Simulation summary

- methylated amorphous SiO2 (a model of SiOCH), with 2.8 Si-CH3 and 1.4 OH per nm², reaction O-H* + Al(iBu)3 → O-Al(iBu)2* + isobutane (Al(iBu)3 = triisobutylaluminium), 1.45 nm² cell, gas at 10 Pa: transition-state theory on ωB97M-V//r2SCAN+rVV10 (remark: r2SCAN+rVV10 missed its lab check on sticking probabilities; crowded by its periodic images; one patch of a glass that a learned potential made; the slab may have a lower form) Arrhenius activation energy of the surface reaction starting from the adsorbed state at 250 °C 0.36 eV, base-10 logarithm of the unimolecular rate constant from the adsorbed state in s⁻¹ at 250 °C 9.6